Relaxed structures from a DFT study of interstitial Mn in Al7BN8 (Cm)

They can include metastable forms and reference structures, such as a clean host or a free molecule. Learned potentials proposed many of the starting structures, and made any amorphous part.

A periodic cell (Al42B6MnN48, charge -2, atomic moments summing to 2.5 μB), relaxed in r2SCAN with forces of up to 0.17 eV/Å left:
97
Lattice="9.7657 0 0.0055 4.8829 -9.1373 0.0027 -0.0177 0 -10.5579" pbc="T T T"
Al 0.012 -0.017 -10.556
Al 9.911 -9.107 -10.528
Al 5.028 -6.12 -10.531
N 12.931 -6.089 -10.537
Al 4.875 -3.046 -10.489
N 3.166 -0.003 -10.542
Al 7.398 -4.591 -9.757
Al 7.396 -1.502 -9.756
N 10.52 -4.585 -9.722
Al 2.614 -4.537 -9.653
Al 2.616 -1.557 -9.653
N 10.523 -1.507 -9.722
N 5.511 -7.658 -9.622
Al 7.402 -7.659 -9.624
N 10.396 -7.57 -9.619
Al 12.285 -7.571 -9.622
N 5.523 -4.58 -9.642
N 5.522 -1.511 -9.643
N 8.213 -4.971 -8.16
N 8.217 -1.116 -8.163
Al 10.02 -4.681 -7.946
Al 4.905 -4.513 -7.854
Al 4.906 -1.579 -7.853
Al 10.023 -1.409 -7.947
N 7.929 -7.797 -7.768
Al 9.835 -7.653 -7.843
Al 4.951 -7.578 -7.846
N 12.811 -7.433 -7.763
Mn 7.98 -3.043 -7.824
N 2.986 -4.777 -7.747
N 2.988 -1.315 -7.744
N 5.748 -9.069 -6.983
B 7.358 -9.098 -6.983
Al 12.288 -9.112 -7.018
N 10.63 -6.159 -6.981
Al 7.405 -6.12 -7.022
B 12.24 -6.133 -6.98
N 5.555 -6.045 -7.005
Al 2.525 -3.047 -7.042
N 10.383 -3.046 -7.048
N 5.555 -0.047 -7.004
N 5.542 -3.046 -6.803
B 7.047 -3.04 -6.307
N 7.877 -9.13 -5.372
N 12.759 -6.1 -5.37
Al 4.989 -9.128 -5.271
Al 4.88 -6.078 -5.286
N 7.994 -6.087 -5.257
Al 9.871 -6.101 -5.269
Al 9.681 -3.045 -5.298
Al 4.88 -0.014 -5.285
N 7.994 -0.004 -5.256
N 3.037 -3.046 -5.244
Al 4.873 -3.046 -5.111
N 7.781 -3.047 -4.951
N 5.496 -7.585 -4.366
Al 7.377 -7.599 -4.377
N 10.379 -7.643 -4.364
Al 12.259 -7.63 -4.374
Al 2.454 -4.556 -4.383
N 10.345 -4.552 -4.381
Al 2.453 -1.536 -4.383
N 10.345 -1.539 -4.38
Al 7.321 -4.678 -4.254
N 5.446 -4.615 -4.295
N 5.446 -1.477 -4.294
Al 7.322 -1.414 -4.254
Al 4.957 -7.62 -2.588
Al 9.84 -7.608 -2.586
Al 9.834 -4.591 -2.592
N 3.026 -4.451 -2.552
N 3.025 -1.643 -2.553
Al 9.835 -1.499 -2.592
N 12.81 -7.717 -2.545
N 7.928 -7.514 -2.547
N 7.921 -4.755 -2.479
Al 4.934 -4.567 -2.526
Al 4.933 -1.524 -2.525
N 7.922 -1.338 -2.478
B 2.469 -3.048 -1.777
N 10.595 -3.045 -1.799
N 5.557 -9.128 -1.731
N 10.594 -9.118 -1.729
B 12.256 -9.104 -1.711
N 5.712 -6.109 -1.732
B 7.374 -6.128 -1.713
N 10.44 -6.099 -1.729
Al 12.279 -6.086 -1.694
N 5.56 -3.046 -1.687
Al 7.405 -3.047 -1.737
Al 2.512 -0.008 -1.7
N 3.029 -3.047 -0.268
N 12.773 -9.081 -0.199
N 7.891 -6.15 -0.2
Al 9.797 -6.075 0.006
N 8.109 -3.046 -0.046
Al 9.99 -3.046 -0.016

A periodic cell (Al42B6MnN48, charge -2, atomic moments summing to 3.7 μB), relaxed in r2SCAN with forces of up to 0.20 eV/Å left:
97
Lattice="9.7657 0 0.0055 4.8829 -9.1373 0.0027 -0.0177 0 -10.5579" pbc="T T T"
Al 9.913 -9.109 -10.522
Al 5.031 -6.12 -10.524
N 12.933 -6.064 -10.529
Al 4.93 -3.046 -10.508
N 3.167 -0.029 -10.535
Al 7.43 -4.633 -9.761
Al 7.431 -1.458 -9.763
N 10.522 -4.589 -9.723
Al 2.617 -4.509 -9.658
Al 2.62 -1.585 -9.658
N 10.527 -1.505 -9.725
N 5.515 -7.665 -9.619
Al 7.406 -7.683 -9.628
N 10.4 -7.565 -9.617
Al 12.29 -7.548 -9.626
N 5.552 -4.574 -9.617
N 5.554 -1.516 -9.617
N 8.234 -4.958 -8.139
N 8.243 -1.122 -8.148
Al 10.068 -4.727 -7.952
Al 10.076 -1.362 -7.954
Al 4.862 -4.545 -7.861
Al 4.862 -1.549 -7.861
N 7.934 -7.798 -7.769
Al 9.835 -7.657 -7.845
Al 4.95 -7.574 -7.847
N 12.814 -7.43 -7.764
N 2.954 -4.783 -7.736
N 2.954 -1.309 -7.733
Mn 8.191 -3.038 -7.628
B 7.36 -9.086 -6.962
Al 12.289 -9.099 -7.023
N 5.754 -9.044 -6.967
N 10.635 -6.183 -6.966
Al 7.407 -6.133 -7.026
B 12.242 -6.144 -6.961
N 5.553 -6.042 -7.006
Al 2.497 -3.047 -7.033
N 10.33 -3.045 -7.038
N 5.553 -0.052 -7.006
N 5.375 -3.046 -6.815
B 6.812 -3.034 -6.496
N 7.886 -9.127 -5.367
N 12.767 -6.103 -5.365
Al 4.983 -9.115 -5.26
Al 4.891 -6.073 -5.275
N 7.99 -6.09 -5.265
Al 9.864 -6.114 -5.26
Al 4.891 -0.019 -5.274
N 7.991 -0.003 -5.266
N 2.988 -3.045 -5.232
N 7.747 -3.046 -5.243
Al 9.712 -3.046 -5.22
Al 4.818 -3.047 -5.076
N 5.49 -7.58 -4.356
Al 7.371 -7.595 -4.365
N 10.373 -7.648 -4.355
Al 12.253 -7.636 -4.363
Al 2.448 -4.569 -4.359
N 10.347 -4.575 -4.38
Al 2.447 -1.523 -4.358
N 10.347 -1.517 -4.38
N 5.465 -4.598 -4.305
Al 7.351 -4.64 -4.282
N 5.465 -1.495 -4.305
Al 7.352 -1.453 -4.282
Al 4.94 -7.647 -2.579
Al 9.824 -7.583 -2.576
Al 9.763 -4.5 -2.6
N 3.068 -4.447 -2.554
N 3.066 -1.648 -2.553
Al 9.764 -1.592 -2.599
N 12.795 -7.68 -2.539
N 7.915 -7.55 -2.54
N 7.864 -4.856 -2.473
Al 4.978 -4.574 -2.521
Al 4.977 -1.519 -2.521
N 7.865 -1.239 -2.472
N 10.425 -6.05 -1.752
B 2.516 -3.048 -1.767
Al 7.492 -3.047 -1.794
N 10.677 -3.047 -1.755
N 0.658 -0.041 -1.756
N 10.576 -9.087 -1.717
B 12.231 -9.055 -1.723
B 7.347 -6.176 -1.725
N 5.696 -6.143 -1.718
Al 12.27 -6.05 -1.697
N 5.617 -3.046 -1.693
Al 2.503 -0.042 -1.703
N 3.086 -3.047 -0.271
N 12.775 -9.048 -0.194
N 7.894 -6.182 -0.192
Al 9.802 -6.079 -0.018
N 8.096 -3.046 -0.006
Al 9.998 -3.046 -0.012
Al 0.035 -0.015 -0.022

A periodic cell (Al42B6MnN48, atomic moments summing to 2.9 μB), relaxed in r2SCAN with forces of up to 0.16 eV/Å left:
97
Lattice="9.7657 0 0.0055 4.8829 -9.1373 0.0027 -0.0177 0 -10.5579" pbc="T T T"
N 8.059 -9.129 -10.551
Al 9.92 -9.119 -10.525
Al 5.038 -6.108 -10.528
N 12.942 -6.1 -10.548
Al 4.924 -3.045 -10.536
N 8.041 -3.046 -10.524
Al 2.568 -4.59 -9.7
Al 7.402 -4.636 -9.744
N 10.491 -4.596 -9.735
Al 2.569 -1.503 -9.701
Al 7.403 -1.456 -9.743
N 10.492 -1.495 -9.735
N 5.517 -7.651 -9.621
Al 7.405 -7.662 -9.636
N 10.401 -7.576 -9.618
Al 12.288 -7.568 -9.633
N 5.516 -4.548 -9.601
N 5.516 -1.542 -9.6
N 8.211 -4.974 -8.134
N 8.212 -1.118 -8.134
Al 10.038 -4.727 -7.965
Al 10.04 -1.363 -7.965
N 7.944 -7.833 -7.777
Al 4.964 -7.584 -7.849
Al 9.846 -7.645 -7.845
N 12.826 -7.398 -7.774
N 2.998 -4.669 -7.815
Al 4.915 -4.584 -7.824
Al 4.915 -1.506 -7.824
N 2.999 -1.424 -7.815
Mn 8.161 -3.046 -7.657
N 10.314 -3.046 -7.056
N 5.773 -9.076 -6.979
B 7.366 -9.112 -6.981
Al 12.299 -9.065 -7.014
Al 7.416 -6.165 -7.018
N 10.654 -6.151 -6.977
N 5.569 -6.071 -6.988
B 12.248 -6.119 -6.979
Al 2.46 -3.047 -6.981
N 5.569 -0.019 -6.987
N 5.406 -3.044 -6.825
B 6.847 -3.046 -6.45
N 12.765 -6.079 -5.383
N 3 -0.014 -5.388
Al 4.994 -9.126 -5.264
Al 4.889 -6.083 -5.271
N 8.002 -6.091 -5.266
Al 9.876 -6.102 -5.261
Al 9.722 -3.046 -5.257
Al 4.89 -0.009 -5.27
N 8.002 -0.001 -5.265
N 2.992 -3.046 -5.217
N 7.765 -3.046 -5.178
Al 4.823 -3.046 -5.087
N 5.503 -7.587 -4.365
Al 7.382 -7.598 -4.381
N 10.385 -7.64 -4.363
Al 12.264 -7.632 -4.378
N 10.341 -4.553 -4.366
N 10.34 -1.538 -4.366
Al 7.337 -4.655 -4.293
Al 2.449 -4.562 -4.347
N 5.456 -4.601 -4.306
Al 2.447 -1.531 -4.347
N 5.455 -1.492 -4.305
Al 7.336 -1.437 -4.293
N 12.813 -7.725 -2.551
Al 4.961 -7.619 -2.59
Al 9.845 -7.609 -2.588
N 7.932 -7.507 -2.554
Al 9.838 -4.59 -2.577
Al 9.838 -1.501 -2.576
N 7.927 -4.719 -2.496
Al 4.949 -4.57 -2.533
N 3.037 -4.442 -2.519
N 3.035 -1.652 -2.519
Al 4.948 -1.521 -2.532
N 7.927 -1.374 -2.495
N 10.602 -3.045 -1.766
N 5.562 -9.124 -1.736
Al 7.399 -9.131 -1.705
N 10.601 -9.124 -1.727
B 12.247 -9.102 -1.727
N 5.72 -6.103 -1.731
B 7.365 -6.129 -1.73
N 10.446 -6.103 -1.734
Al 12.283 -6.1 -1.702
B 2.476 -3.047 -1.737
N 5.57 -3.045 -1.7
Al 7.41 -3.046 -1.707
N 12.77 -9.079 -0.206
N 7.887 -6.152 -0.209
N 3.061 -3.047 -0.156
Al 4.908 -9.132 -0.016
Al 9.792 -6.097 -0.014
Al 9.956 -3.046 -0.003

A periodic cell (Al42B6MnN48, charge +2, atomic moments summing to 1 μB), relaxed in r2SCAN with forces of up to 0.34 eV/Å left:
97
Lattice="9.7657 0 0.0055 4.8829 -9.1373 0.0027 -0.0177 0 -10.5579" pbc="T T T"
Al 4.848 -3.048 -10.554
Al 4.981 -6.098 -10.522
N 12.869 -6.107 -10.473
Al 9.873 -3.048 -10.541
N 3.129 -0.002 -10.543
N 5.488 -7.652 -9.66
Al 7.352 -7.651 -9.676
Al 12.248 -7.663 -9.67
N 10.364 -7.586 -9.653
Al 7.337 -4.557 -9.663
Al 7.36 -1.603 -9.695
Al 2.482 -1.483 -9.658
Al 2.453 -4.601 -9.634
N 10.343 -4.598 -9.625
N 5.455 -4.544 -9.626
N 5.483 -1.543 -9.637
N 10.369 -1.503 -9.642
N 12.863 -7.928 -7.936
Al 4.943 -7.678 -7.894
Al 9.769 -7.625 -7.931
Al 4.94 -4.585 -7.853
Al 9.757 -4.508 -7.88
N 7.941 -1.877 -7.862
Al 9.859 -1.563 -7.881
Al 4.941 -1.513 -7.873
N 7.898 -7.745 -7.805
N 2.997 -4.626 -7.755
N 7.864 -4.508 -7.797
N 3.043 -1.362 -7.792
Al 7.459 -0.347 -7.099
N 10.473 -9.093 -6.981
N 5.472 -6.133 -7.012
Al 7.322 -6.129 -6.985
N 10.554 -5.991 -6.956
B 7.32 -3.134 -7.028
N 10.412 -3.052 -6.978
N 5.675 -3.048 -7.012
N 0.835 -0.029 -7.019
B 2.446 -0.006 -7.003
Al 2.478 -2.956 -6.949
B 12.087 -5.604 -6.811
Mn 11.703 -7.523 -6.305
N 7.846 -9.118 -5.391
N 12.695 -5.991 -5.381
N 7.835 -3.051 -5.406
Al 5.003 -9.123 -5.281
N 12.839 -9.095 -5.314
Al 4.869 -6.065 -5.287
Al 4.981 -3.04 -5.251
Al 9.73 -3.022 -5.268
Al 4.84 -0.017 -5.258
N 7.948 -6.091 -5.248
Al 9.784 -6.011 -5.188
N 3.103 -3.019 -5.229
N 5.416 -7.574 -4.352
Al 7.32 -7.581 -4.357
N 10.456 -7.597 -4.436
N 5.458 -4.584 -4.353
Al 7.335 -4.588 -4.353
N 5.477 -1.489 -4.359
Al 7.347 -1.504 -4.363
N 10.341 -1.519 -4.361
Al 2.446 -4.458 -4.278
N 10.342 -4.503 -4.322
Al 2.465 -1.528 -4.344
Al 12.351 -7.675 -4.151
Al 9.831 -7.597 -2.589
N 7.92 -7.505 -2.552
Al 4.94 -4.553 -2.563
Al 4.935 -1.538 -2.574
Al 9.827 -1.505 -2.573
Al 4.981 -7.615 -2.534
N 7.896 -4.703 -2.523
Al 9.806 -4.563 -2.548
N 3.027 -4.44 -2.479
N 3.022 -1.658 -2.513
N 7.909 -1.395 -2.541
N 12.834 -7.735 -2.413
N 10.587 -9.13 -1.761
N 5.703 -6.078 -1.725
B 7.324 -6.062 -1.707
N 10.419 -6.09 -1.727
Al 7.367 -3.052 -1.716
B 2.44 -3.037 -1.698
N 5.53 -3.039 -1.711
N 10.58 -3.037 -1.73
N 0.669 -0.004 -1.721
Al 2.505 -0.007 -1.706
B 7.338 -0.037 -1.693
Al 12.258 -6.072 -1.641
N 7.857 -0.057 -0.161
N 7.859 -6.096 -0.135
N 2.968 -3.051 -0.101
Al 9.752 -6.091 -0.01
N 8.018 -3.083 -0.004
Al 5.014 -0.002 0
Al 9.762 -0.012 -0.007

A periodic cell (Al42B6MnN48, charge +2, atomic moments summing to 2.8 μB), relaxed in r2SCAN with forces of up to 0.41 eV/Å left:
97
Lattice="9.7657 0 0.0055 4.8829 -9.1373 0.0027 -0.0177 0 -10.5579" pbc="T T T"
Al 9.735 -6.091 -10.551
Al 4.848 -3.05 -10.554
Al 4.985 -6.101 -10.524
N 12.867 -6.114 -10.461
Al 9.869 -3.053 -10.536
N 3.123 -0.008 -10.539
Al 4.985 -0.016 -10.55
N 5.506 -7.654 -9.678
Al 12.237 -7.698 -9.73
Al 7.363 -7.649 -9.676
Al 7.337 -4.563 -9.663
Al 7.36 -1.607 -9.699
Al 2.465 -1.483 -9.653
N 10.359 -7.597 -9.639
Al 2.458 -4.594 -9.626
N 10.349 -4.6 -9.611
N 5.453 -4.548 -9.624
N 5.482 -1.55 -9.63
N 10.352 -1.503 -9.638
N 12.92 -8.122 -8.064
Al 4.978 -7.719 -7.921
Al 9.764 -7.659 -7.911
Al 9.759 -4.516 -7.873
N 7.938 -1.92 -7.864
Al 9.843 -1.567 -7.874
Al 4.915 -1.531 -7.874
N 7.892 -7.745 -7.799
Al 4.946 -4.585 -7.849
N 7.864 -4.529 -7.791
N 3.027 -1.356 -7.794
N 3.014 -4.561 -7.744
Al 7.376 -0.441 -7.072
N 10.444 -9.129 -6.985
N 5.444 -6.155 -7.013
Al 7.31 -6.14 -6.979
B 7.322 -3.153 -7.029
N 5.676 -3.058 -7.008
N 10.407 -3.058 -6.969
N 0.843 -0.043 -7.013
B 2.446 -0.012 -6.991
N 10.617 -6.018 -6.95
Al 2.469 -2.92 -6.936
B 12.118 -5.486 -6.761
Mn 12.023 -7.392 -6.57
N 7.847 -9.113 -5.385
N 7.836 -3.034 -5.406
Al 5.014 -9.107 -5.277
Al 9.732 -9.13 -5.256
N 12.849 -9.031 -5.346
Al 4.878 -6.059 -5.264
N 7.958 -6.084 -5.253
N 12.696 -5.943 -5.322
Al 9.727 -3.022 -5.26
Al 9.803 -6.047 -5.169
N 3.103 -2.999 -5.218
Al 4.985 -3.028 -5.246
N 5.44 -7.566 -4.352
N 10.379 -7.612 -4.354
Al 7.342 -4.582 -4.355
N 5.484 -1.475 -4.361
Al 7.351 -1.483 -4.366
N 10.334 -1.514 -4.36
Al 7.334 -7.572 -4.346
N 5.465 -4.571 -4.349
N 10.339 -4.509 -4.32
Al 2.461 -1.51 -4.335
Al 12.242 -7.643 -4.17
Al 2.442 -4.422 -4.247
Al 4.961 -7.614 -2.55
Al 9.804 -7.597 -2.551
Al 4.943 -4.549 -2.559
Al 4.933 -1.531 -2.575
Al 9.822 -1.505 -2.573
N 7.904 -1.394 -2.556
N 7.897 -7.484 -2.521
N 7.894 -4.702 -2.527
Al 9.801 -4.567 -2.54
N 3.027 -4.426 -2.46
N 3.019 -1.646 -2.509
N 12.815 -7.726 -2.445
N 10.574 -9.134 -1.746
N 5.692 -6.079 -1.726
B 7.32 -6.086 -1.715
N 10.416 -6.086 -1.705
Al 7.365 -3.054 -1.72
B 2.439 -3.033 -1.691
N 5.529 -3.034 -1.71
N 10.576 -3.037 -1.726
N 0.655 -0.001 -1.728
Al 2.488 -0.001 -1.698
B 7.328 -0.045 -1.709
Al 12.256 -6.07 -1.641
N 7.852 -0.073 -0.203
N 7.861 -6.097 -0.129
N 2.965 -3.047 -0.095
N 8.016 -3.09 -0.007
Al 9.756 -0.014 -0.014

A periodic cell (Al42B6MnN48, charge +2, atomic moments summing to 4.6 μB), relaxed in r2SCAN with forces of up to 0.22 eV/Å left:
97
Lattice="9.7657 0 0.0055 4.8829 -9.1373 0.0027 -0.0177 0 -10.5579" pbc="T T T"
Al 4.845 -3.046 -10.553
Al 4.986 -6.1 -10.524
Al 9.74 -6.088 -10.546
N 12.866 -6.117 -10.453
Al 9.863 -3.048 -10.536
N 3.132 -0.005 -10.541
Al 4.994 -0.013 -10.549
Al 12.254 -7.715 -9.724
N 5.529 -7.65 -9.694
Al 7.377 -7.644 -9.682
Al 7.329 -4.563 -9.663
Al 7.366 -1.605 -9.697
Al 2.468 -1.477 -9.655
N 10.372 -7.594 -9.628
Al 2.445 -4.589 -9.636
N 10.341 -4.591 -9.609
N 5.443 -4.545 -9.622
N 5.487 -1.548 -9.631
N 10.354 -1.498 -9.639
N 12.992 -8.218 -8.106
Al 5.01 -7.738 -7.938
Al 9.761 -7.645 -7.904
Al 9.73 -4.49 -7.875
N 7.935 -1.948 -7.864
Al 4.922 -1.522 -7.876
Al 9.833 -1.549 -7.877
N 7.893 -7.743 -7.795
Al 4.938 -4.581 -7.848
N 7.843 -4.536 -7.793
N 3.037 -1.343 -7.798
N 2.984 -4.547 -7.742
Al 7.388 -0.479 -7.059
N 10.459 -9.119 -6.984
N 5.435 -6.158 -7.025
Al 7.303 -6.142 -6.977
B 7.314 -3.17 -7.03
N 5.669 -3.056 -7.006
N 10.403 -3.039 -6.97
N 0.857 -0.046 -7.002
B 2.451 -0.006 -6.983
N 10.583 -5.952 -6.943
Al 2.462 -2.879 -6.931
B 12.035 -5.374 -6.751
Mn 12.113 -7.412 -6.613
N 7.854 -9.11 -5.381
N 12.7 -5.898 -5.383
N 7.835 -3.053 -5.404
Al 5.005 -9.122 -5.27
Al 9.737 -9.129 -5.253
N 12.842 -9.1 -5.309
N 7.952 -6.087 -5.253
Al 4.871 -6.048 -5.276
Al 9.728 -3.023 -5.256
Al 9.801 -6.04 -5.17
N 3.101 -2.989 -5.219
Al 4.982 -3.027 -5.243
N 5.425 -7.565 -4.361
N 10.373 -7.608 -4.353
N 5.482 -1.479 -4.357
Al 7.351 -1.511 -4.352
N 10.343 -1.52 -4.351
Al 7.326 -7.572 -4.348
N 5.465 -4.571 -4.349
Al 7.341 -4.589 -4.349
N 10.343 -4.507 -4.312
Al 2.463 -1.504 -4.329
Al 12.222 -7.697 -4.166
Al 2.446 -4.414 -4.244
Al 4.961 -7.614 -2.553
Al 4.946 -4.551 -2.558
Al 4.932 -1.534 -2.572
Al 9.822 -1.509 -2.568
Al 9.801 -7.596 -2.549
N 7.894 -7.487 -2.523
N 7.895 -4.705 -2.523
Al 9.802 -4.569 -2.536
N 3.029 -4.431 -2.46
N 3.019 -1.648 -2.505
N 7.904 -1.409 -2.549
N 12.815 -7.728 -2.449
N 10.575 -9.136 -1.749
N 5.692 -6.079 -1.726
B 7.322 -6.084 -1.713
N 10.418 -6.088 -1.701
Al 7.364 -3.059 -1.715
B 2.438 -3.032 -1.687
N 5.527 -3.036 -1.708
N 10.578 -3.038 -1.722
B 7.327 -0.056 -1.713
N 0.655 -0.001 -1.729
Al 2.489 -0.001 -1.697
Al 12.257 -6.077 -1.64
N 7.851 -0.078 -0.217
N 7.867 -6.093 -0.131
N 2.963 -3.044 -0.095
N 8.011 -3.091 -0.003
Al 9.754 -0.008 -0.013

A periodic cell (Al42B6MnN48, charge +4, atomic moments summing to 2.8 μB), relaxed in r2SCAN with forces of up to 0.22 eV/Å left:
97
Lattice="9.7657 0 0.0055 4.8829 -9.1373 0.0027 -0.0177 0 -10.5579" pbc="T T T"
N 7.968 -9.134 -10.53
Al 4.975 -6.127 -10.539
N 12.869 -6.108 -10.545
Al 9.712 -0.006 -10.548
N 8.085 -3 -10.409
Al 2.629 -1.602 -9.83
Al 7.21 -1.412 -9.81
Al 12.225 -7.578 -9.651
Al 2.495 -4.636 -9.672
Al 7.288 -4.575 -9.679
N 5.388 -1.56 -9.681
N 5.469 -7.672 -9.608
Al 7.341 -7.655 -9.62
N 10.335 -7.578 -9.618
N 5.442 -4.553 -9.63
N 10.321 -4.539 -9.591
N 10.37 -1.568 -9.587
Mn 8.993 -2.724 -8.583
N 7.929 -1.421 -8.059
N 2.998 -1.779 -8.015
Al 4.904 -7.561 -7.857
Al 4.892 -4.625 -7.867
Al 4.908 -1.594 -7.881
Al 9.846 -7.69 -7.84
N 12.781 -7.5 -7.791
N 2.974 -4.828 -7.81
Al 10.01 -4.747 -7.779
N 7.95 -4.336 -7.777
Al 1.169 -1.323 -7.8
N 7.933 -7.673 -7.719
N 10.354 -2.997 -7.095
Al 12.261 -9.124 -6.992
N 10.604 -6.211 -6.951
B 12.246 -6.19 -6.971
N 5.55 -6.068 -6.991
Al 2.554 -3.246 -6.989
N 5.684 -3.123 -6.979
N 5.518 -0.09 -7.017
N 5.829 -8.926 -6.897
Al 7.375 -6.038 -6.932
B 7.16 -3.334 -6.756
B 7.29 -8.605 -6.679
N 7.887 -9.036 -5.365
N 12.757 -6.113 -5.408
N 7.812 -3.079 -5.408
Al 9.791 -9.132 -5.265
Al 4.881 -6.091 -5.252
N 3.094 -3.049 -5.281
Al 9.721 -3.023 -5.294
N 7.993 -0.019 -5.273
Al 4.963 -9.104 -5.214
N 8.001 -6.063 -5.221
Al 9.875 -6.125 -5.217
Al 4.964 -3.055 -5.207
Al 12.256 -7.649 -4.363
Al 2.484 -4.562 -4.382
N 10.362 -4.534 -4.422
Al 2.484 -1.537 -4.387
N 5.466 -1.505 -4.358
Al 7.333 -1.487 -4.361
N 10.369 -1.534 -4.414
N 5.488 -7.58 -4.318
N 10.38 -7.645 -4.335
Al 7.36 -7.523 -4.268
N 5.487 -4.593 -4.339
Al 7.348 -4.611 -4.289
Al 4.935 -7.632 -2.55
Al 9.84 -7.598 -2.562
Al 4.958 -4.572 -2.569
Al 9.832 -4.6 -2.634
N 3.042 -4.457 -2.569
N 3.042 -1.651 -2.552
Al 4.959 -1.529 -2.574
Al 9.827 -1.495 -2.632
N 12.788 -7.746 -2.531
N 7.92 -7.465 -2.469
N 7.926 -4.689 -2.469
N 7.92 -1.41 -2.532
N 10.609 -3.051 -1.875
B 2.485 -3.088 -1.84
Al 7.369 -9.136 -1.717
N 10.577 -9.128 -1.735
B 12.208 -9.086 -1.744
N 5.703 -6.1 -1.715
B 7.319 -6.11 -1.693
N 10.418 -6.067 -1.703
Al 12.26 -6.095 -1.72
N 5.571 -3.051 -1.707
Al 7.406 -3.033 -1.706
N 0.647 -0.027 -1.701
N 12.726 -9.09 -0.187
N 2.941 -3.131 -0.247
Al 10.088 -3.079 -0.165
N 7.845 -6.093 -0.076
Al 9.854 -9.103 -0.003
Al 9.733 -6.096 -0.002
Al 4.852 -3.088 -0.043

A periodic cell (Al42B6MnN48, charge +3, atomic moments summing to 1.9 μB), relaxed in r2SCAN with forces of up to 0.15 eV/Å left:
97
Lattice="9.7657 0 0.0055 4.8829 -9.1373 0.0027 -0.0177 0 -10.5579" pbc="T T T"
N 7.97 -9.126 -10.54
Al 9.832 -9.122 -10.46
Al 9.781 -6.064 -10.53
N 12.87 -6.081 -10.521
Al 4.962 -6.041 -10.487
Al 9.884 -3.055 -10.5
Al 4.897 -3.024 -10.531
N 8.011 -2.987 -10.518
N 5.481 -7.608 -9.682
Al 7.358 -7.613 -9.657
N 10.357 -1.467 -9.69
N 10.346 -7.567 -9.608
Al 12.219 -7.529 -9.575
Al 2.495 -4.58 -9.622
N 10.385 -4.578 -9.604
N 5.491 -4.517 -9.593
Al 7.365 -4.448 -9.566
Al 2.481 -1.5 -9.648
N 5.489 -1.525 -9.617
Al 7.351 -1.511 -9.616
Al 4.953 -7.574 -7.897
Al 9.827 -1.539 -7.907
N 7.921 -7.728 -7.824
Al 9.833 -7.609 -7.829
N 12.808 -7.475 -7.762
N 3.031 -4.702 -7.78
Al 4.943 -4.574 -7.82
Al 9.845 -4.544 -7.833
N 7.925 -4.42 -7.772
N 7.925 -1.62 -7.779
Al 4.97 -1.515 -7.843
N 3.05 -1.404 -7.836
N 5.733 -9.129 -7.143
B 2.493 -0.031 -7.101
N 10.454 -9.13 -6.98
Al 12.29 -9.12 -6.958
N 5.534 -6.103 -6.962
Al 7.374 -6.076 -6.992
N 10.588 -6.074 -6.995
B 12.211 -6.065 -6.984
B 7.335 -3.069 -6.982
Al 2.503 -3.041 -6.987
N 5.708 -3.045 -6.993
N 10.428 -3.013 -6.987
N 2.976 -0.062 -5.524
N 12.727 -6.088 -5.365
N 7.863 -3.076 -5.425
Al 0.286 -0.006 -5.443
N 8.004 -6.089 -5.253
Al 9.877 -6.058 -5.261
N 3.137 -3.066 -5.258
Al 5.008 -3.068 -5.251
Al 9.753 -3.029 -5.282
Al 4.877 -0.022 -5.305
N 12.967 -9.12 -5.154
Al 4.854 -6.095 -5.249
Al 7.488 -7.68 -4.545
N 10.298 -7.638 -4.374
Al 12.137 -7.586 -4.394
Al 2.486 -4.533 -4.353
Al 2.553 -1.566 -4.393
Al 7.351 -1.584 -4.432
N 10.412 -1.473 -4.35
N 5.486 -7.64 -4.307
N 5.507 -4.61 -4.327
Al 7.379 -4.608 -4.347
N 10.358 -4.516 -4.327
N 5.49 -1.497 -4.344
Mn 13.909 -9.002 -3.285
N 7.862 -7.872 -2.731
N 8.15 -1.582 -2.723
Al 9.738 -7.64 -2.599
Al 4.952 -4.503 -2.572
Al 4.968 -1.538 -2.564
N 12.626 -7.828 -2.487
Al 6.016 -7.468 -2.512
Al 9.856 -4.628 -2.548
N 3.063 -4.497 -2.508
N 3.04 -1.788 -2.523
Al 10.045 -1.752 -2.542
N 7.943 -4.651 -2.437
N 0.639 -0.008 -1.787
N 10.527 -9.117 -1.669
N 10.401 -6.16 -1.719
Al 12.264 -6.099 -1.686
B 2.518 -3.152 -1.68
N 10.674 -3.179 -1.662
N 5.589 -3.009 -1.702
Al 7.428 -2.946 -1.694
Al 2.566 -0.217 -1.699
N 5.83 -5.903 -1.622
B 11.997 -8.823 -1.473
B 7.298 -5.573 -1.414
N 12.693 -9.065 -0.114
N 7.894 -5.979 -0.084
N 3.025 -3.054 -0.114
Al 14.613 -9.096 -0.022
